Crystal & Symmetry & Case & Theory & Remark & Formation energy per atom [eV per atom] \\
\hline
Co2AgCuAl6 & P3m1 & - & r2SCAN & - & -0.27 \\
ZnSn3O4 & I4mm & - & rVV10 & - & -1.36 \\
GaNi$_{5}$Ti$_{4}$ & P4/mmm, #123 & - & PET-OMat-S (machine-learned potential) & - & -0.38 \\
AlAuV$_{4}$Si$_{2}$ & P$\bar{6}$m2, #187 & - & r2SCAN & - & 0.10 \\
CaLaBiZrO6 & R3 & - & BLYP & - & -2.91 \\
C$_{3}$Te$_{8}$ & P$\bar{1}$, #2 & - & r2SCAN+D3(BJ) & - & 0.54 \\
ZrSn$_{3}$S$_{3}$Se$_{5}$ & P3m1, #156 & - & rev-vdW-DF2 & - & -0.67 \\
GaNi$_{2}$Co & P4/mmm, #123 & - & MACE-MPA-0 (machine-learned potential) & - & -0.19 \\
Mo$_{4}$W$_{3}$ & Fmm2, #42 & - & BEEF-vdW & doubtful: it includes the strain energy of another functional's geometry & 0.01 \\
HfPbRb$_{2}$Se$_{4}$ & P2/m, #10 & - & HSE06 & - & -1.25 \\
NiCo$_{3}$Zr$_{2}$Si$_{4}$ & C222, #21 & - & PBEsol & - & -0.88 \\
Au$_{4}$B & R$\bar{3}$m, #166 & - & SCAN+rVV10 & doubtful: it includes the strain energy of another functional's geometry & 0.23 \\
RuV & Imma, #74 & - & optB86b-vdW & doubtful: it includes the strain energy of another functional's geometry & -0.21 \\
Co$_{4}$WNb & F$\bar{4}$3m, #216 & - & vdW-DF2 & - & -0.05 \\
InCuMg$_{2}$S$_{4}$ & I$\bar{4}$2m, #121 & - & HSE06 & - & -1.08 \\
WMnSrO$_{6}$ & P312, #149 & - & PBEsol & - & -2.37 \\
Zn$_{2}$Ge$_{3}$O$_{8}$ & C2/m, #12 & - & PBEsol & - & -1.69 \\
TiZrSe$_{2}$Te$_{2}$ & P$\bar{3}$m1, #164 & - & HSE06 & doubtful: it includes the strain energy of another functional's geometry & -1.12 \\
Sn$_{7}$Te & Fm$\bar{3}$m, #225 & - & MACE-MPA-0 (machine-learned potential) & - & 0.03 \\
Pt$_{6}$MnTa & P4/mmm, #123 & - & r2SCAN & - & -0.70 \\
Ti4FeRh & P4/mmm & - & AM05 & - & -0.44 \\
Pb$_{7}$SSe$_{4}$Te$_{2}$ & R$\bar{3}$m, #166 & - & optB88-vdW & doubtful: it includes the strain energy of another functional's geometry & -0.63 \\
Al$_{4}$Ru$_{5}$Mn & P4/mmm, #123 & - & MACE-MPA-0 (machine-learned potential) & - & -0.57 \\
MoHf$_{2}$Si$_{2}$ & C2/m, #12 & - & PBEsol & - & -0.69 \\
Ti$_{2}$HfInN$_{4}$ & P2/m, #10 & - & optPBE-vdW & doubtful: it includes the strain energy of another functional's geometry & -1.15 \\
ScCrFe2C & P4/mmm & - & r2SCAN & doubtful & 0.02 \\
GeAs2Te4 & R3m & R3m order with 30% unlike pairs & vdW-DF2 & doubtful: it includes the strain energy of another functional's geometry & 0.17 \\
Ni$_{2}$RuW$_{5}$ & P$\bar{4}$m2, #115 & - & r2SCAN+rVV10 & - & 0.11 \\
Cu$_{2}$BaSiTe$_{4}$ & I222, #23 & - & rev-vdW-DF2 & doubtful: it includes the strain energy of another functional's geometry & -0.42 \\
SnGa$_{2}$Ir$_{2}$ & P$\bar{3}$m1, #164 & - & HSE06 & - & -0.37 \\
ordered Cd$_{0.25}$Hg$_{0.75}$S & R3m, #160 & - & PET-OMAD-S+D3(BJ) (machine-learned potential) & - & -0.34 \\
Ca8Pd5AuZn2 & Fmm2 & Fmm2 order with 17% unlike pairs & r2SCAN & - & -0.63 \\